Calculated properties

Crystal, Symmetry, expt., Method, Result
AlBS3, #12, -, HSE06, computed Eg (direct) 2.25 eV
CsTlTa2S6, Cm, -, HSE06, computed Eg (direct) 1.87 eV
LiMgSbO4, P2/c, -, PBE, computed Eg (direct) 2.32 eV
H3Br4O2Cl, P1, -, HSE06+D3, computed Eg (direct) 3.45 eV; mass per unit volume 2.76 g cm⁻³
Zr5S9Cl2, #12, -, r2SCAN+rVV10, computed Eg (direct) 0.97 eV
triple perovskite Ba3CoTa2O9, -, -, r2SCAN+U, computed Eg (direct) 3.05 eV
Ra2AcBiO6, #148, -, HSE06, computed Eg (direct) 3.83 eV
CrF3, #167, -, r2SCAN, computed Eg (direct) 3.01 eV
Cu2ZnTiS4, #111, -, HSE06, computed Eg (direct) 2.88 eV
MgZn3Se4, Pmn21, -, r2SCAN, computed Eg (direct) 2.24 eV
ScPaF8, #89, -, HSE06, computed Eg (direct) 6.28 eV
CsPbBr3, #2, -, HSE06, computed Eg (direct) 4.22 eV
CaMn2F6, #139, -, r2SCAN+U, computed Eg (direct) 4.66 eV
ClF, #14, -, HSE06, computed Eg (direct) 3.81 eV
Rb3Tl3Cr2Se6, P-62m, -, PBE, computed Eg (direct) 1.11 eV
NiCoO2, #166, -, HSE06, computed Eg (direct) 4.36 eV
BaMnBiF, #129, -, r2SCAN+rVV10, computed Eg (direct) 1.05 eV
ScAlCO, R-3m, -, HSE06, computed Eg (direct) 2.44 eV
Tl2PbSnTe4, #121, -, HSE06, computed Eg (direct) 0.95 eV
BaCu2O4, #65, -, r2SCAN, computed Eg (direct) 1.33 eV
BiBrCl2, Pnma, -, r2SCAN+D4, computed Eg (direct) 3.51 eV
La3ThO5N, #6, -, HSE06, computed Eg (direct) 3.94 eV; mass per unit volume 7.59 g cm⁻³
LuAlF6, Fm-3m, -, HSE06, computed Eg (direct) 9.47 eV; mass per unit volume 4.28 g cm⁻³; ΔE vs. competing phases -14 meV/atom
Hf4Ta2O13, #46, -, HSE06, computed Eg (direct) 4.40 eV; mass per unit volume 10.60 g cm⁻³; ΔE vs. competing phases 24 meV/atom
BaZn(BF4)F3, P21, -, HSE06, computed Eg (direct) 8.15 eV
ReAlSi, #107, -, PBE, computed Eg (direct) 0.94 eV
BaICl, #194, BaICl (Pnma): density = 4.6 g/cm³ (Eu-doped), HSE06+D3, computed Eg (direct) 4.02 eV; mass per unit volume 4.83 g cm⁻³; ΔE vs. competing phases 118 meV/atom
NaLi2ScS3, #156, -, r2SCAN, computed Eg (direct) 2.93 eV
Li2Fe5S8, #1, -, r2SCAN, computed Eg (direct) 0.58 eV
ordered Ba0.25Ca0.75Se, #164, -, PBE, computed Eg (direct) 2.47 eV
Ca4MnO5, Pmmn, -, r2SCAN+U, computed Eg (direct) 2.98 eV
CsPH2, Cmcm, -, r2SCAN, computed Eg (direct) 2.22 eV